Within LAK on r2SCAN geometries, an O atom (bonded to 2 In, 1 Ga and 1 Zn; 3.83 Å from the defect) at interstitial H (charge -1; as H on metal; nearest metals Zn at 1.8 Å, In at 2.0 Å, Zn at 2.1 Å, Ga at 3.1 Å and Ga at 3.4 Å) in a-InGaZnO4 model prepared by cooling at 3 K/ps (remark: such values missed their lab check; a learned potential made the glass; usually not the lowest form at this charge; includes a lasting rearrangement of the glass; the sign means little, as η is near 1) is found to have an electric quadrupole coupling constant C_Q of the O-17 nucleus of -2.65 MHz.